Calculated properties

formula & space group & system & functional & remark & top zone-centre optical mode [1/cm] \\
\hline
rock-salt scandium monosulfide & - & +1.5% equibiaxial strain in (110) & GGA-PBEsol & without LO-TO splitting & 323 \\
Tl2CdGeTe4 & I-42m & - & r²SCAN & without LO-TO splitting & 221 \\